Simulation summary

Within SevenNet-l3i5 (machine-learned potential), MoWN [R3m, no. 160] (at 4.5 GPa) is found to have a mean atomic volume of 12.0 A^3/atom.